At the r2SCAN level, CoB (Pnma) shows an absolute value of the nuclear quadrupole coupling constant of boron of 0.139 MHz and a highest B NQR frequency of 0.079 MHz. According to r2SCAN, Ag5 Sr1 Zn7 (Imm2) has a minimum Zn–Zn interatomic distance of 2.53 angstrom, a d<sub>NN</sub>(Ag–Zn) of 2.63 angstrom, a minimum Ag–Ag interatomic distance of 2.73 angstrom and a d<sub>NN</sub>(Sr–Zn) of 3.28 angstrom. At the r2SCAN level, Ga21 Ho4 Ni10 (C2/m) shows a density of states at the Fermi energy of 0.28 per eV per atom. At the r2SCAN+rVV10 shifted to the HSE06 gap level, Ba3EuBr4F4 (P4mm) shows a RI (long-wavelength limit) of 1.74, an ion-clamped dielectric constant of 3.01, a refractive index at 589 nm of 1.76, a birefringence Δn at long wavelengths of 0.014, a Δn(589 nm) of 0.015 and an Abbe no. of 48. At the r2SCAN shifted to the HSE06 gap level, 3R-silver indium oxide shows an ordinary-ray index of refraction at a wavelength of 589 nm of 2.27 and a RI at 589 nm (along c) of 2.17. At the r2SCAN+rVV10 level, Pb3 Sn1 Te4 (Pmn2<sub>1</sub>) shows a Pb 6s electron count per atom (filled states) of 1.9, a centre of gravity of the occupied Pb 6s states with respect to the top of the valence band of -7.90 eV, a Pb 6p electron count per atom (filled states) of 1.8, a Sn 5s electron count per atom (filled states) of 1.9, a centre of gravity of the occupied Sn 5s states with respect to the top of the valence band of -6.04 eV and a Sn 5p electron count per atom (filled states) of 1.9. According to r2SCAN, Y3RhPt2AlSn2 (Amm2) has a 400–700 nm absorption cross section per volume of a sphere in water in the small-particle limit of 12 μm²/μm³ and a 700–1350 nm absorption cross section per volume of a sphere in water in the small-particle limit of 6.0 μm²/μm³. At the r2SCAN+U level, Ba1 Bi1 Co1 O4 (P-1) (remark: Some of its fitted couplings may be false, so none of these values can be relied on) shows a site-averaged Co spin moment (incl. induced contributions) of 4 μ_B. According to r2SCAN, Ag2 Ge1 Se4 Y1 (Cm) has an interband part of Im ε(ω) at a photon energy of 0.5 eV of 16, an interband part of Im ε(ω) at a photon energy of 0.75 eV of 2.8, an interband part of Im ε(ω) at a photon energy of 1 eV of 3.3, an interband part of Im ε(ω) at a photon energy of 1.25 eV of 4.0, an interband part of Im ε(ω) at a photon energy of 1.5 eV of 3.3 and an interband part of Im ε(ω) at a photon energy of 2 eV of 2.3. According to r2SCAN, Ge1 Ru1 Sc2 (P4/mmm) has an interband part of Im ε(ω) at a photon energy of 3 eV of 17 and an interband part of Im ε(ω) at a photon energy of 5 eV of 8.5. At the r2SCAN level, Ti2Nb3Si4 (P21/c) shows a ΔH<sub>f</sub> of -0.74 eV atom⁻¹. According to r2SCAN+rVV10, C6H11AlCl2O (P-1, #2) has an average electron effective mass of 1.70 m₀. According to r2SCAN+U, Ag1 As3 Cu4 O12 (C2/c) has a magnetic moment per atom of 0.00 μB per atom. According to r2SCAN, La10 S19 (P4<sub>2</sub>/n) has a B/G of 1.89, a longitudinal speed of sound of 5.17 km s⁻¹, a transverse acoustic velocity of 2.88 km s⁻¹, an average sound velocity of 3.20 km s⁻¹, a Debye temperature T<sub>D</sub> of 332 K and a κ<sub>L</sub>,min of 0.74 W/(m·K). According to r2SCAN, Ge1 Mn1 O1 (Imm2) has an elastic stiffness C11 of 111 GPa, an elastic stiffness C12 of 90.4 GPa, an elastic stiffness C13 of 37.8 GPa, an elastic stiffness C22 of 193 GPa, an elastic stiffness C23 of 55.2 GPa and an elastic stiffness C33 of 87.3 GPa. At the r2SCAN+U+rVV10 shifted to the HSE06 gap level, ordered TiI1.5Br1.5 (Pm, #6) shows a RI (long-wavelength limit) of 2.21, an ion-clamped dielectric constant of 4.87, a refractive index at 589 nm of 2.40, a birefringence Δn at long wavelengths of 0.212, a Δn(589 nm) of 0.308 and an E<sub>onset</sub> (direct absorption, α = 1/μm) of 2.31 eV. At the r2SCAN+U+rVV10 shifted to the HSE06 gap level, Br4 Mg1 Ni1 (R-3m) shows an E<sub>onset</sub> (direct absorption, α = 1/μm) of 3.81 eV, a calculated E<sub>onset</sub> − E<sub>g</sub> of 0.30 eV, an E<sub>onset</sub> (direct absorption, α = 10/μm) of 4.03 eV, an absorption coefficient at 589 nm from direct transitions of 0.00 per μm and a η<sub>max</sub> of an ideal 0.5 μm thick solar cell (direct transitions only) of 0.2 %. According to r2SCAN+U, Bi1 Cr1 O4 (Cmmm) has a mean Bader charge on bismuth atoms of 2.64 e, a mean Bader charge on chromium atoms of 1.95 e and a mean Bader charge on oxygen atoms of -1.15 e. At the HSE06 level, C<sub>12</sub>H<sub>12</sub>BrNO<sub>5</sub> (P2<sub>1</sub>) shows a calculated smallest valence-to-conduction band separation at the same k-point of 3.21 eV and a calculated band-gap energy (incl. SOC) of 3.20 eV. According to r2SCAN+rVV10, Np1 Rb1 Rh1 S3 (P2<sub>1</sub>/m) has a d<sub>NN</sub>(Rh–S) of 2.33 angstrom, a d<sub>NN</sub>(Np–S) of 2.69 angstrom and a d<sub>NN</sub>(Rb–S) of 3.34 angstrom. According to r2SCAN shifted to the HSE06 gap, O7 Pa2 Pb2 (Cmmm) has an E<sub>onset</sub> (direct absorption, α = 1/μm) of 4.02 eV, a calculated E<sub>onset</sub> − E<sub>g</sub> of 0.82 eV, an E<sub>onset</sub> (direct absorption, α = 10/μm) of 4.46 eV, an absorption coefficient at 589 nm from direct transitions of 0.00 per μm and a η<sub>max</sub> of an ideal 0.5 μm thick solar cell (direct transitions only) of 0.1 %. According to HSE06, C5H14Cl2N2O3Pt (P-1) has a calculated band gap of 4.03 eV. According to r2SCAN, Al3 Ca1 Ge2 Mg2 Pt1 (Amm2) has an elastic stiffness C44 of 46.8 GPa, an elastic stiffness C55 of 57.6 GPa and an elastic stiffness C66 of 60.8 GPa. According to r2SCAN, Nowotny–Juza lithium zinc arsenide has a K<sub>0</sub> of 61 GPa. At the r2SCAN level, C2 N3 O1 Zr6 (C2/m) shows an electric field gradient V<sub>zz</sub> at C of -0.21 ×10²¹ V/m², an EFG asymmetry parameter η at the C site of 0.70, an electric field gradient V<sub>zz</sub> at O of 0.73 ×10²¹ V/m², an EFG asymmetry parameter η at the O site of 0.25, an absolute value of the nuclear quadrupole coupling constant of oxygen of 0.455 MHz and a highest O NQR frequency of 0.135 MHz. At the r2SCAN level, C3 N1 O3 Ti8 (R-3m) shows an electric field gradient V<sub>zz</sub> at N of 0.27 ×10²¹ V/m², an EFG asymmetry parameter η at the N site of 0.00, an absolute value of the nuclear quadrupole coupling constant of nitrogen of 0.133 MHz and a highest N NQR frequency of 0.100 MHz. According to r2SCAN+rVV10, Rb4Al2S5 (Pna21) has a mean atoms-in-molecules (AIM) basin volume for Rb of 28.3 Å³, a mean atoms-in-molecules (AIM) basin volume for Al of 5.2 Å³ and a mean atoms-in-molecules (AIM) basin volume for S of 38.1 Å³. According to r2SCAN+rVV10, C<sub>12</sub>H<sub>23</sub>NO<sub>6</sub> (P1) has a d<sub>NN</sub>(H–O) of 0.98 angstrom, a d<sub>NN</sub>(C–H) of 1.09 angstrom, a d<sub>NN</sub>(C–O) of 1.23 angstrom and a d<sub>NN</sub>(C–N) of 1.34 angstrom. At the r2SCAN+rVV10 level, Ba2CeThP4 (P2/m) shows an energy separation between the two highest valence bands of 0.00 eV. At the r2SCAN level, NbSn2 (Fddd) shows an interband part of Im ε(ω) at a photon energy of 3 eV of 19 and an interband part of Im ε(ω) at a photon energy of 5 eV of 15. At the r2SCAN level, Ag1 Mn1 S2 (P6<sub>3</sub>/mmc) shows a largest on-site spin moment (sphere-integrated) of 3.77 μ_B, an avg. spin splitting (VBM − 1 eV to VBM) of 0.009 eV, a mean spin splitting ⟨ΔE<sub>s</sub>⟩ of the empty bands (lowest 1 eV) of 0.005 eV, a maximum current spin polarization of 0.0 % and a min E(other magnetic orders) − min E(altermagnetic orders) of -3.3 meV per magnetic atom. In experiments on ZnS (cubic, F-43m), the shear modulus is 33 GPa (polycrystal, 293 K) and the bulk modulus is 77.1 GPa. In experiments on ZnS (phase not stated), the Young's modulus is 74.5 GPa (CVD) and the Poisson's ratio is 0.3. In experiments on ZnS (α, hexagonal, P63mc), the density is 3.98 g/cm³. At the r2SCAN level, zinc monosulfide (P3m1) shows a shear elastic modulus of 35.7 GPa, a Young's modulus (Y) of 93.0 GPa, a Poisson's ratio ν of 0.30, a crystal density of 4.13 g/cm3, a bulk modulus −V(∂P/∂V) of 78.4 GPa and a universal anisotropic index of 0.16.